Simulation summary

Compound  Symmetry  System  Theory  Remark  Result
BeHgS2  P-4m2  Al substituting for Hg, 1 in 8  SOGGA  -  calculated widest gap near the Fermi level 1.234 eV; calculated gap between filled and empty levels 0.000 eV
orthorhombic Nb2 P1 Zr1  No. 63  Hf replacing Nb, substituted fraction x = 1/12  r²SCAN  -  density of states within about 0.4 eV of the Fermi level 0.520 states/eV per atom
tetragonal Ba1 O4 Ru1  No. 88  -  MACE-MPA-0 (machine-learned potential)  not the ground state  formation energy -1.76 eV/atom
orthorhombic Bi1 Cl1 F2  No. 63  -  GGA-PBEsol  -  volume 17.0 Å³/atom
trigonal Mo2 Nb2 P7 Ta3  No. 156  -  r2SCAN+SOC  -  density of states within about 0.4 eV of the Fermi level 0.325 states/eV per atom
N1 O2 Zr8  -  (10-10) film, approximately 12 Å thick, indexed in the ordered unit cell, with S on the outermost O sites  r²SCAN  -  calculated band gap 0.00 eV
rhombohedral Nb3 Pt2 Ti3  No. 155  -  GGA-PBEsol  -  formation energy -0.60 eV/atom
Al2MoO6  P42/mnm  -  HSE  -  formation energy -2.56 eV/atom
monoclinic Ga2 S2 Te1(010)  No. 9  13.9 Å slab  PET-OMAD-S+D3(BJ) (machine-learned potential)  -  surface energy 0.78 J/m2
triclinic In2 Sb2 Se3 Te3  No. 1  sheet, 1-layer  r2SCAN+D3(BJ)  -  density of states within about 0.2 eV of the Fermi level 0.321 states/eV per atom
monoclinic In3 Mg2 Pd2  No. 12  -  GGA-PBEsol  -  bulk modulus 79 GPa
hexagonal O1 Sn3 Ti5  No. 193  neutral O interstitial, 36-atom supercell  GGA-PBEsol  -  density of states within about 0.4 eV of the Fermi level 0.661 states/eV per atom